First-principles data

Within PET-OMat-S+D3(BJ) (machine-learned potential), CdZnSe2 in P3m1 is found to have an elastic stiffness c44 of 16.07 GPa, a Poisson's ratio (Voigt–Reuss–Hill average) of 0.347, a polycrystalline longitudinal sound velocity of 3.817 km s⁻¹, an isotropic aggregate VS of 1.847 km s⁻¹ and a ΘD (elastic) of 209.6 K.

Within SevenNet-l3i5 (machine-learned potential), InGaAl2O6 in R3 is found to have an elastic stiffness c44 of 87.31 GPa, a Poisson's ratio (Voigt–Reuss–Hill average) of 0.282, a polycrystalline longitudinal sound velocity of 7.645 km s⁻¹, an isotropic aggregate VS of 4.214 km s⁻¹ and a ΘD (elastic) of 648.8 K.

Within PET-OMat-S (machine-learned potential), Ta2NbVSi2 (tantalum niobium vanadium silicide) in P3m1 is found to have an elastic stiffness c44 of 66.34 GPa, a Poisson's ratio (Voigt–Reuss–Hill average) of 0.394, a polycrystalline longitudinal sound velocity of 4.747 km s⁻¹, an isotropic aggregate VS of 1.988 km s⁻¹ and a ΘD (elastic) of 261.0 K.

rocksalt NbC was studied in DFT-PBEsol, where its elastic stiffness c44 equals 174.2 GPa. Measurements on it find a C44 of 150 GPa (rock salt, single crystal).

Within PET-OMAD-S (machine-learned potential), Cu2ZnHfS4 (copper zinc hafnium sulfide) in I-4 is found to have an elastic stiffness c44 of 26.80 GPa, a Poisson's ratio (Voigt–Reuss–Hill average) of 0.391, a polycrystalline longitudinal sound velocity of 4.490 km s⁻¹, an isotropic aggregate VS of 1.903 km s⁻¹ and a ΘD (elastic) of 239.2 K.

intermetallic NbAl in P4/mmm was studied in DFT-PBE, where its elastic stiffness c44 equals 104.9 GPa.

Within SevenNet-0 (machine-learned potential), intermetallic TlGaBi2 in P4/mmm (same cell size and shape as TlInBi2) is found to have an elastic stiffness c44 of 2.29 GPa.

CaCd2Sb2 in P-3m1 was studied in PET-MAD-S 1.6 (machine-learned potential), where its elastic stiffness c44 equals 16.84 GPa, its Poisson's ratio (Voigt–Reuss–Hill average) equals 0.284, its polycrystalline longitudinal sound velocity equals 3.474 km s⁻¹, its isotropic aggregate VS equals 1.909 km s⁻¹ and its ΘD (elastic) equals 206.4 K.